crystal, space group, theory, calculated least direct gap [eV]
Bi2Ta3Te5, I-43m, HSE06, 1.26